Ba2AuZn4Ga3 in No. 115 by r2SCAN meta-GGA => unscreened plasma energy of the conduction electrons 4.41 eV, lowest unscreened intraband plasma energy over electric-field directions 3.31 eV, lowest volume plasmon energy Ep 10.86 eV, Q_LSP (−ε′/ε″) at 633 nm 0.38, percentage of solar radiation absorbed by an opaque slab 36 %, daylight transmittance of a 10 nm film 26 %
BaYAlS4 in No. 11 by HSE06 hybrid DFT => calculated energy band gap 2.73 eV
Ba2Ag4SnGe3 in No. 115 by r2SCAN meta-GGA => unscreened plasma energy of the conduction electrons 4.78 eV, lowest unscreened intraband plasma energy over electric-field directions 3.77 eV, lowest volume plasmon energy Ep 11.49 eV, Q_LSP (−ε′/ε″) at 633 nm 0.66, percentage of solar radiation absorbed by an opaque slab 39 %, daylight transmittance of a 10 nm film 51 %
ScMnCoSi2 in No. 119 by r2SCAN meta-GGA => unscreened plasma energy of the conduction electrons 3.63 eV, lowest unscreened intraband plasma energy over electric-field directions 3.02 eV, lowest volume plasmon energy Ep 17.68 eV, percentage of solar radiation absorbed by an opaque slab 46 %, daylight transmittance of a 10 nm film 28 %, spectral width of the indefinite-permittivity range 0.00 eV
Bi2TiO5 in Pnma by r2SCAN meta-GGA => cell volume per atom 15.3 Å³/atom
Sc8O2N in No. 164 by r2SCAN meta-GGA => intraband plasma frequency 1.10 eV, RMS Fermi velocity 1.49 ×10⁵ m/s, figure of merit ρ0λ 66.3 ×10⁻¹⁶ Ω m², lowest Drude plasma frequency 0.86 eV, highest plasma frequency ωp in any direction 1.47 eV, figure of merit ρλ along the optimal transport axis 39.1 ×10⁻¹⁶ Ω m²
MgIn12Sn6 in No. 148 by r2SCAN meta-GGA => N(EF) 0.46 per eV per atom
PdCuAu in No. 107 by r2SCAN meta-GGA => Fermi-level DOS projected onto Pd 4d orbitals (per eV per Pd atom) 0.28, Fermi-level DOS projected onto Cu 3d orbitals (per eV per Cu atom) 0.13, Fermi-level DOS projected onto Au 5d orbitals (per eV per Au atom) 0.086